First-principles data

With LDA, we obtain for bcc titanium a density of states within about 0.2 eV of the Fermi energy of 2.003 states/eV per atom, an average Fermi velocity of 3.275 10⁵ m/s and a ΔE vs. HCP of 85.58 meV per atom.

Calculations on InBN₂ (P-6m2) (in the unit cell of GaBN₂) with r2SCAN+rVV10 yield a density of states within about 0.2 eV of the Fermi energy of 0.190 states/eV per atom and an average Fermi velocity of 4.004 10⁵ m/s.

With r2SCAN, we obtain for TiWO₄ (Cmmm) (+3.38% [100]/[010] shear strain) a density of states within about 0.2 eV of the Fermi energy of 0.579 states/eV per atom.

Calculations on ordered Ir₂Ge₀.₅Si₀.₅ (R-3m) with r2SCAN yield a density of states within about 0.2 eV of the Fermi energy of 0.812 states/eV per atom.

With r2SCAN, we obtain for WTiCN (R3m) a density of states within about 0.2 eV of the Fermi energy of 0.313 states/eV per atom and an average Fermi velocity of 6.494 10⁵ m/s.

With revPBE, we obtain for a sheet of NbTeSe a density of states within about 0.2 eV of the Fermi energy of 1.008 states/eV per atom.

With LDA, we obtain for ordered AlP₀.₅Sb₀.₅ (Cm) a density of states within about 0.2 eV of the Fermi energy of 0.356 states/eV per atom.

Calculations on a two-dimensional (2D) nanosheet of WNbS₄ (in the unit cell of NbWSe₄) with PBE+rVV10L yield a density of states within about 0.2 eV of the Fermi energy of 0.396 states/eV per atom.

Calculations on Sn₈AuSb (C222) (ε_biax = -0.8% in the (001) plane) with SCAN (remark: doubtful: the k-mesh, or the interpolation on it, may be too coarse) yield a density of states within about 0.2 eV of the Fermi energy of 0.498 states/eV per atom.

Calculations on RuPtS4 (Cmmm) (on the lattice of RuSnS4) with PBE yield a density of states within about 0.2 eV of the Fermi energy of 1.118 states/eV per atom.

With PBE, we obtain for VNb₂Ta₂N₅ (C2/m) (pressure: 6 GPa) a density of states within about 0.2 eV of the Fermi energy of 0.471 states/eV per atom.

Calculations on ordered Hf₀.₆Zr₀.₄N (C2/m) ((001) plane strained biaxially by +4.5%, remaining dimensions unchanged) with PBEsol yield a density of states within about 0.2 eV of the Fermi energy of 0.356 states/eV per atom.

Calculations on PtZrHfP (P2₁/m) (in the unit cell of HfZrNiP) with PBE yield a density of states within about 0.2 eV of the Fermi energy of 0.450 states/eV per atom.

With PBE, we obtain for Ag3Cu3Sn2 (Pm) a density of states within about 0.2 eV of the Fermi energy of 0.250 states/eV per atom.

Calculations on PbAu₃ (Fm-3m) with PBEsol yield a density of states within about 0.2 eV of the Fermi energy of 0.241 states/eV per atom and an average Fermi velocity of 10.47 10⁵ m/s.

With optB88-vdW, we obtain for cobalt(II) selenide (P6₃/mmc) a density of states within about 0.2 eV of the Fermi energy of 0.993 states/eV per atom and an average Fermi velocity of 3.061 10⁵ m/s.